Calculated properties

Cr$_{9}$C$_{7}$N$_{2}$ (Immm) by r²SCAN → maximum atomic magnetic moment μ$_{max}$ 2.13 μB, magnetic polarization J 1.33 T, magnitude of the spin polarization at the Fermi level 54 %, energy by which FM order is favored over the best competing order 16 meV per magnetic atom
Ru$_{3}$Rh$_{3}$H$_{4}$ (R-3m) by r²SCAN (remark: the magnetic order is undecided) → maximum atomic magnetic moment μ$_{max}$ 0.42 μB, magnetic polarization J 0.00 T, magnitude of the spin polarization at the Fermi level 0.00 %, energy by which FM order is favored over the best competing order -3 meV per magnetic atom
Sr$_{2}$MnTe$_{6}$ (Amm2) by r²SCAN+rVV10 → maximum atomic magnetic moment μ$_{max}$ 4.27 μB, magnetic polarization J 0.00 T, magnitude of the spin polarization at the Fermi level 0.00 %, energy by which FM order is favored over the best competing order -65 meV per magnetic atom
Cu$_{2}$InMoO$_{4}$ (R-3m) by r²SCAN+U → maximum atomic magnetic moment μ$_{max}$ 1.79 μB, magnetic polarization J 0.00 T, energy by which FM order is favored over the best competing order -22 meV per magnetic atom
Mg$_{3}$VO$_{4}$ (Pm-3m) by r²SCAN+U → maximum atomic magnetic moment μ$_{max}$ 2.19 μB, magnetic polarization J 0.00 T, energy by which FM order is favored over the best competing order -107 meV per magnetic atom
V$_{2}$SiO$_{4}$ (Fd-3m) by r²SCAN+U → maximum atomic magnetic moment μ$_{max}$ 2.14 μB, magnetic polarization J 0.00 T, energy by which FM order is favored over the best competing order -350 meV per magnetic atom
Ca$_{3}$AlO (Pm-3m) by PBEsol → maximum atomic magnetic moment μ$_{max}$ 0.15 μB, magnetic polarization J 0.05 T, magnitude of the spin polarization at the Fermi level 5 %, energy by which FM order is favored over the best competing order 6 meV per magnetic atom
CrHfSbO$_{6}$ (P4$_{2}$nm) by r²SCAN+U → maximum atomic magnetic moment μ$_{max}$ 2.46 μB, magnetic polarization J 0.00 T, energy by which FM order is favored over the best competing order -2 meV per magnetic atom
BiMnSnO$_{5}$ (Pbam) by r²SCAN+U → maximum atomic magnetic moment μ$_{max}$ 3.35 μB, magnetic polarization J 0.00 T, energy by which FM order is favored over the best competing order -22 meV per magnetic atom
Gd$_{2}$Ir$_{3}$Zn (R-3m) by r²SCAN → maximum atomic magnetic moment μ$_{max}$ 7.10 μB, magnetic polarization J 1.55 T, magnitude of the spin polarization at the Fermi level 2 %, energy by which FM order is favored over the best competing order 8 meV per magnetic atom
Ni$_{2}$CrWO$_{8}$ (Pmmn) by r²SCAN → maximum atomic magnetic moment μ$_{max}$ 1.61 μB, magnetic polarization J 0.00 T, energy by which FM order is favored over the best competing order -10 meV per magnetic atom
BiMnCrO$_{5}$ (Pbam) by r²SCAN+U (remark: the magnetic order is undecided) → maximum atomic magnetic moment μ$_{max}$ 3.21 μB, magnetic polarization J 0.75 T, magnitude of the spin polarization at the Fermi level 100 %, energy by which FM order is favored over the best competing order 4 meV per magnetic atom
Rb$_{3}$KLi$_{2}$Fe$_{2}$F$_{12}$ (R3m) by r²SCAN → maximum atomic magnetic moment μ$_{max}$ 4.04 μB, magnetic polarization J 0.00 T, energy by which FM order is favored over the best competing order -1 meV per magnetic atom
CdI2-type TiCl2 (P-3m1) by HSE06+D3 (remark: the magnetic order is undecided) → maximum atomic magnetic moment μ$_{max}$ 1.49 μB, magnetic polarization J 0.00 T, energy by which FM order is favored over the best competing order -54 meV per magnetic atom
MgCoGe (P4/nmm) by r²SCAN (remark: the magnetic order is undecided) → maximum atomic magnetic moment μ$_{max}$ 0.36 μB, magnetic polarization J 0.00 T, magnitude of the spin polarization at the Fermi level 0.00 %, energy by which FM order is favored over the best competing order -1 meV per magnetic atom
Gd$_{6}$WO$_{12}$ (R-3) by r²SCAN → maximum atomic magnetic moment μ$_{max}$ 6.83 μB, magnetic polarization J 0.00 T, energy by which FM order is favored over the best competing order -5 meV per magnetic atom